Computed values

At the r²SCAN, from the Fermi surface level, ThIn (Cmcm) shows a ⟨ωp⟩ of 3.19 eV. According to r²SCAN+rVV10, from the Fermi surface, Ca2Pd2H5 (P4/mmm) has a ⟨ωp⟩ of 4.88 eV. At the r²SCAN+rVV10, from the Fermi surface level, Sr2Ni5Ge3 (R-3m) shows a ⟨ωp⟩ of 4.85 eV. At the r²SCAN, from the Fermi surface level, SrPd3Ga2 (#191) shows a ⟨ωp⟩ of 4.88 eV.